Computed values

We ran GGA-PBEsol on a germanium dopant on an arsenic site in Mn2SrAs2 in P-3m1, no. 164 (1/12 substitution) (remark: not the ground state) and found that its lattice parameter along the a axis is 3.952 angstrom, its unit cell dimension c is 7.270 angstrom, its mean distance between the dopant and its 4 nearest neighbours is 2.409 angstrom and its ΔV_atom/V_atom is 0.200 %.